PBEsol predicts that monoclinic Li2CdSiS2Te2 in C2 has a hole effective mass (harmonic mean over directions) of 1.157 m_0, a Hill shear modulus of 14.38 GPa, an isotropic Young's modulus in the Voigt–Reuss–Hill (VRH) scheme of 38.19 GPa, a Poisson's ratio (Hill) of 0.328 and a polycrystalline longitudinal sound velocity of 3.732 km s⁻¹.
AK13 predicts that orthorhombic LiAgScAlSe4 in Ama2 (remark: doubtful) has a hole effective mass (harmonic mean over directions) of 1.606 m_0.
PBEsol gives alpha-Li3N (+2.4% equibiaxial strain in (0001)) a hole effective mass (harmonic mean over directions) of 1.350 m_0, a strain energy per atom of 4.834 meV/atom and an average in-plane stress (tensile positive) of 3.368 GPa.
PBEsol predicts that orthorhombic In4Al3Sb4As3 in Imm2 (remark: doubtful: the gap is so narrow that the bands may be inverted) has a hole effective mass (harmonic mean over directions) of 0.064 m_0.
r2SCAN gives orthorhombic Cu2SiS2Te in Imm2 a hole effective mass (harmonic mean over directions) of 0.368 m_0, a Hill shear modulus of 35.47 GPa, an isotropic Young's modulus in the Voigt–Reuss–Hill (VRH) scheme of 91.95 GPa, a Poisson's ratio (Hill) of 0.296 and a polycrystalline longitudinal sound velocity of 5.066 km s⁻¹.
PBEsol gives monoclinic TaNb2VO10 in Cm (external pressure of 6 GPa) a hole effective mass (harmonic mean over directions) of 1.746 m_0.
r2SCAN gives rhombohedral In4Al3P6Sb in R3m a hole effective mass (harmonic mean over directions) of 0.285 m_0.
MVS predicts that orthorhombic ordered Mg0.4Zn0.6S in Imm2 (+1% [010] uniaxial strain) has a hole effective mass (harmonic mean over directions) of 0.595 m_0.
PBEsol gives hexagonal WTeO6 in P6/mmm (-1.2% equibiaxial strain in (11-20)) (remark: doubtful) a hole effective mass (harmonic mean over directions) of 1.605 m_0.
r2SCAN+D3(BJ) gives Hf2TeOH2Br2 in Pm (remark: doubtful) a hole effective mass (harmonic mean over directions) of 0.914 m_0.
vdW-DF-cx gives C24H16F4I2N2 in P-1 (+1.2% uniaxial strain along [010]) (remark: doubtful) a hole effective mass (harmonic mean over directions) of 3.944 m_0.
mBJ gives rhombohedral SrLa2SnO6 in R3 (+1% equibiaxial strain in (0001)) (remark: doubtful) a hole effective mass (harmonic mean over directions) of 2.005 m_0.
PBEsol gives cubic KTaO3 (-2% equibiaxial strain in (110)) (remark: doubtful) a hole effective mass (harmonic mean over directions) of 1.446 m_0.
rev-vdW-DF2 gives Sr2GaSe4 in P21/c a hole effective mass (harmonic mean over directions) of 1.430 m_0.
SCAN+rVV10 predicts that AgAlHfSe4 in I-4 has a hole effective mass (harmonic mean over directions) of 1.255 m_0.
HSE06 gives rhombohedral Pb4GeS2Se3 in R-3m (remark: doubtful) a hole effective mass (harmonic mean over directions) of 0.125 m_0.
r2SCAN predicts that rhombohedral HgTlN3O6 in R3 has a hole effective mass (harmonic mean over directions) of 1.465 m_0.
HSE06 gives monoclinic Na4MgSi2Se6 in C2 (-3% [100] uniaxial strain) (remark: doubtful) a hole effective mass (harmonic mean over directions) of 1.334 m_0.
optB88-vdW predicts that triclinic C26H12S8 in P-1 (remark: doubtful) has a hole effective mass (harmonic mean over directions) of 1.145 m_0.
r2SCAN+D4 predicts that monoclinic C18H10Cl2O2S2 in P2_1/c has a hole effective mass (harmonic mean over directions) of 2.791 m_0.
LDA predicts that triclinic C22H18O2 in P-1 (external pressure of 4 GPa) (remark: doubtful) has a hole effective mass (harmonic mean over directions) of 3.030 m_0.
PBEsol predicts that rhombohedral MgSc2HfO6 in R3 (remark: doubtful) has a hole effective mass (harmonic mean over directions) of 2.548 m_0.
PBEsol predicts that monoclinic KInP2S7 in C2 (external pressure of 2 GPa) (remark: doubtful) has a hole effective mass (harmonic mean over directions) of 1.089 m_0.
PBEsol predicts that hexagonal Sr9Te2SeC9 in P-62m (lattice parameters set to Ca9Te2SeC9 values) has a hole effective mass (harmonic mean over directions) of 0.422 m_0.